Computed values

formula	case	theory	remark	result
Al at the Σ9 (114)[1-10] symmetric tilt grain boundary in fcc Rh	0.82 solute atoms per nm²	r2SCAN	this method missed its lab check	segregation energy from its most stable site in bulk Rh (negative if bound) (most stable site) -0.18 eV
Se diffusion along the coincidence interface of Rh(111) with Al-terminated α-Al2O3(0001)	matched at 3:1 surface cells, rotated by 30°, Al2O3 strained by -2.2% and -2.2%	r2SCAN	this method missed its lab check; an idealized interface; the cell's two interfaces act on each other across the thin layer	segregation energy from its most stable site in bulk Rh (negative if bound) -0.94 eV